First-principles data

RbBiS2 (R-3m, rhombohedral) by DFT-LDA -> hole mass (harmonic mean over directions) 0.744 m_e
InAl2Sb3 (P3m1, trigonal) by PBEsol+D3(BJ) -> hole mass (harmonic mean over directions) 0.114 m_e
KSnP (P63mc, hexagonal) by rSCAN -> hole mass (harmonic mean over directions) 0.453 m_e
AlSb (F-43m), +5.4% shear strain between [001] and [110] by mBJ -> hole mass (harmonic mean over directions) 0.236 m_e; vs experimental value: unstrained AlSb (F-43m): hole mass = 0.4 m_e
HfSiS4 (I41/amd) by BLYP -> hole mass (harmonic mean over directions) 1.010 m_e
MgZn2S3 (I-4m2, tetragonal), on the lattice of CdZn2S3 by DFT (PBEsol) -> hole mass (harmonic mean over directions) 0.449 m_e
BeTe (F-43m) by PW91 -> hole mass (harmonic mean over directions) 0.287 m_e
SrCaMg4Sb4 (C2/m, monoclinic) by DFT (PBEsol) -> hole mass (harmonic mean over directions) 0.213 m_e, shear modulus (Hill average) 27.04 GPa, Young's modulus (Hill average) 66.70 GPa, highest zone-centre vibration of the computed cell 278.5 cm⁻¹, energy of mixing from CaMg2Sb2 and SrMg2Sb2 in the P-3m1 structure 3.870 meV/atom, Poisson's ratio (Hill average) 0.233
delafossite AgInO2 (R-3m), +1.2% biaxial strain in the (0001) plane by PBE+D3 (remark: doubtful) -> hole mass (harmonic mean over directions) 1.427 m_e
Pb2SnSSe2 (I4mm, tetragonal) by r2SCAN meta-GGA -> hole mass (harmonic mean over directions) 0.255 m_e
GaP, +1.6% biaxial strain in the (001) plane by DFT (PBEsol) -> hole mass (harmonic mean over directions) 0.195 m_e, energy relative to the unstrained cell 4.166 meV/atom, mean in-plane stress, positive in tension 2.144 GPa; vs experimental value: unstrained GaP (F-43m): hole mass = 0.5 m_e (298 K)
Na2Se (Fm-3m, cubic), on the lattice of Na2S by DFT (PBE) (remark: doubtful) -> hole mass (harmonic mean over directions) 0.760 m_e